crystal	functional	remark	upper-limit estimate of log10(k_∞ / s⁻¹) at T = 200 °C	upper-limit estimate of log10(k_∞ / s⁻¹) at T = 300 °C	upper-limit estimate of log10(k_∞ / s⁻¹) at T = 400 °C
the gas-phase reaction TiCl3(OSiMe3) → TiCl3 + OSiMe3	a collision-limit estimate on ωB97M(2)//PBE0-D3(BJ)	not checked against measurements	-33.5	-24.3	-17.8
the gas-phase reaction BMe2(SiH3) → BMe(SiH3) + Me	a collision-limit estimate on ωB97M(2)//PBE0-D3(BJ)	not checked against measurements	-28.1	-19.9	-14.2
gas-phase reaction HfCpCl3 → HfCl3 + Cp	a collision-limit estimate on CCSD(T)//PBE0-D3(BJ)	not checked against measurements	-28.7	-20.3	-14.5
the gas-phase reaction HfCpCl3 → HfCpCl2 + Cl	a collision-limit estimate on ωB97M-V//PBE0-D3(BJ)	not checked against measurements	-37.2	-27.8	-21.2